{"formula": "trigonal BiCsGeCl₆", "sg": "P312, no. 149", "xc": "r2SCAN shifted to the HSE06 gap + SOC", "direct optical absorption onset E_onset at 1 μm⁻¹ [eV]": 3.26, "theoretical absorption threshold measured from the band-gap energy [eV]": 0.06, "direct optical absorption onset E_onset at 10 μm⁻¹ [eV]": 3.87, "direct absorption coefficient at 589 nm [per μm]": 0.00, "ideal PCE at 0.5 μm absorber thickness (direct transitions only) [%]": 1.6}
{"formula": "cubic Sn₂Ni₆B", "sg": "Fm3̄m, no. 225", "xc": "DFT-r2SCAN", "reflectivity (450 nm) [%]": 36, "reflectivity (550 nm) [%]": 46, "reflectivity (633 nm) [%]": 54, "reflectivity (650 nm) [%]": 56}
{"formula": "rhombohedral CrPHS", "sg": "R3m, no. 160", "xc": "r2SCAN+rVV10 shifted to the HSE06 gap", "long-wavelength refractive index": 3.67, "high-frequency dielectric constant ε∞": 13.5, "n at 589 nm": 3.90, "static electronic birefringence": 1.150, "refractive-index anisotropy at 589 nm": 1.064, "direct optical absorption onset E_onset at 1 μm⁻¹ [eV]": 1.20}
{"formula": "tetragonal UTl₄Te₅", "sg": "I4/m, no. 87", "xc": "DFT-HSE06", "theoretical band-gap energy [eV]": 0.00}
{"formula": "monoclinic Au₂Ba₆N", "sg": "P2₁/c, no. 14", "xc": "DFT-r2SCAN", "volume magnetization μ0M [T]": 0.018, "electron spin polarisation at εF [%]": 8}
{"formula": "monoclinic Np₂K₃RbSe₆", "sg": "C2/m, no. 12", "xc": "r2SCAN+rVV10 shifted to the HSE06 gap", "long-wavelength refractive index": 2.27, "high-frequency dielectric constant ε∞": 5.17, "n at 589 nm": 2.60, "static electronic birefringence": 0.244, "refractive-index anisotropy at 589 nm": 0.494, "direct optical absorption onset E_onset at 1 μm⁻¹ [eV]": 1.88}
{"formula": "Mg2ZnAl", "sg": "Cm", "xc": "DFT-r2SCAN", "ε2^inter(3 eV)": 5.6, "ε2^inter(5 eV)": 1.2}
{"formula": "triclinic CaFe₄P₄O₁₆", "sg": "P1, no. 1", "xc": "r2SCAN+U shifted to the HSE06 gap", "long-wavelength refractive index": 1.64, "high-frequency dielectric constant ε∞": 2.71, "n at 589 nm": 1.67, "static electronic birefringence": 0.023, "refractive-index anisotropy at 589 nm": 0.042, "direct optical absorption onset E_onset at 1 μm⁻¹ [eV]": 2.06}
{"formula": "orthorhombic Al₄Pd₂Ir", "sg": "Cmmm, no. 65", "xc": "DFT-r2SCAN", "energy width ΔE of the hyperbolic window [eV]": 0.00, "mean interband ε″ (800–2500 nm)": 27}
{"formula": "monoclinic C₄H₂Ag₂O₄", "sg": "P2₁/c, no. 14", "xc": "r2SCAN+rVV10", "bandgap pressure coefficient αP [meV/GPa]": -58.1, "theoretical volumetric deformation potential of the energy gap [eV]": 2.14, "theoretical direct band gap deformation potential ∂Eg,dir/∂ln V [eV]": 1.74, "B [GPa]": 36.9}
{"formula": "orthorhombic HgCs₂Br", "sg": "Cmcm, no. 63", "xc": "r2SCAN+rVV10", "⟨V_Bader⟩(Cs) [Å3]": 45.5, "⟨V_Bader⟩(Hg) [Å3]": 48.2, "⟨V_Bader⟩(Br) [Å3]": 49.6}
{"formula": "ZrFeZn4", "sg": "F-43m", "xc": "DFT-r2SCAN", "E_form [eV atom⁻¹]": -0.12}